{"compound": "FeSi4P4", "space_group": "No. 1", "method": "DFT-r2SCAN", "remark": "signs depend on the cell's orientation", "e21 component of the piezoelectric stress tensor [C m⁻²]": 0.00, "e22 component of the piezoelectric stress tensor [C m⁻²]": 0.16, "e23 component of the piezoelectric stress tensor [C m⁻²]": 0.11, "e24 component of the piezoelectric stress tensor [C m⁻²]": 0.02, "e25 component of the piezoelectric stress tensor [C m⁻²]": 0.01, "e26 component of the piezoelectric stress tensor [C m⁻²]": 0.02}